Within SevenNet-0 (machine-learned potential), MnP-type GeNi (biaxial ε∥ = +2%, (001) plane) is found to have an energy difference ΔE with respect to the unstrained lattice of 4.019 meV/atom and an average in-plane stress (tensile positive) of 2.483 GPa.

CdO2Zn in P3m1 (biaxial ε∥ = -1.5%, (0001) plane) was studied in revPBE, where its energy difference ΔE with respect to the unstrained lattice equals 2.424 meV/atom and its average in-plane stress (tensile positive) equals -1.967 GPa.

Within Stillinger-Weber (force field), Cd4ZnTe5 in Imm2 (-4.5% biaxial strain in the (001) plane) is found to have an energy difference ΔE with respect to the unstrained lattice of 28.85 meV/atom and an average in-plane stress (tensile positive) of -3.185 GPa.

Within PET-OMat-S (machine-learned potential), NNb in I41md (biaxial ε∥ = +2%, (100) plane) is found to have an energy difference ΔE with respect to the unstrained lattice of 17.77 meV/atom and an average in-plane stress (tensile positive) of 12.43 GPa.

O5SbTa in P2/m (biaxial ε∥ = +2.4%, (001) plane) was studied in DFT (PBEsol) (remark: doubtful), where its energy difference ΔE with respect to the unstrained lattice equals 19.43 meV/atom.

tetragonal LaO4V in I41/amd (biaxial ε∥ = +3%, (100) plane) was studied in PET-OMat-S (machine-learned potential), where its energy difference ΔE with respect to the unstrained lattice equals 20.08 meV/atom and its average in-plane stress (tensile positive) equals 6.349 GPa.

A free-standing 2D crystal of SSeW (+1.5% uniaxial strain along the shortest lattice vector) was studied in DFT (PBEsol), where its energy difference ΔE with respect to the unstrained lattice equals 2.577 meV/atom and its uniaxial membrane stress (negative in compression) equals 1.927 N/m.

Ga2InLuO6 in P-3m1 (biaxial ε∥ = -1%, (0001) plane) was studied in DFT (PBEsol), where its energy difference ΔE with respect to the unstrained lattice equals 2.170 meV/atom and its average in-plane stress (tensile positive) equals -2.817 GPa.

AlInP2 in P-4m2 (biaxial ε∥ = +0.8%, (001) plane) was studied in PW91, where its energy difference ΔE with respect to the unstrained lattice equals 0.972 meV/atom and its average in-plane stress (tensile positive) equals 0.807 GPa.

alpha-O2Pb in Pbcn (biaxially strained by +2% in the (100) plane, cell otherwise fixed) was studied in DFT (PBEsol), where its energy difference ΔE with respect to the unstrained lattice equals 6.549 meV/atom and its average in-plane stress (tensile positive) equals 4.210 GPa.

HfSiTa in Amm2 (uniaxially strained by +1.5% along [010]) was studied in CHGNet 0.3.0 (machine-learned potential), where its energy difference ΔE with respect to the unstrained lattice equals 0.933 meV/atom and its applied uniaxial stress (σ > 0 for tension) equals 1.122 GPa.

wurtzite BeO in P63mc (uniaxially strained by -1.6% along [0001]) was studied in PET-OMAD-S+D3(BJ) (machine-learned potential), where its energy difference ΔE with respect to the unstrained lattice equals 2.561 meV/atom and its applied uniaxial stress (σ > 0 for tension) equals -7.454 GPa.